DFT results

When tetrakis(ethylmethylamido)hafnium adsorbed on bare Mo(110) (1.12 nm² cell) is calculated with transition-state theory on rev-vdW-DF2//r2SCAN+rVV10 (remark: this method missed its lab check on desorption; crowded by its periodic images), the activation energy of non-dissociative desorption at 250 °C (Arrhenius) is 3.18 eV, the log10 of the rate constant for non-dissociative desorption in s⁻¹ at 150 °C is -14.9, the log10 of the rate constant for non-dissociative desorption in s⁻¹ at 250 °C is -7.6, the log10 of the rate constant for non-dissociative desorption in s⁻¹ at 350 °C is -2.7 and the log10 of the rate constant for non-dissociative desorption in s⁻¹ at 450 °C is 0.8.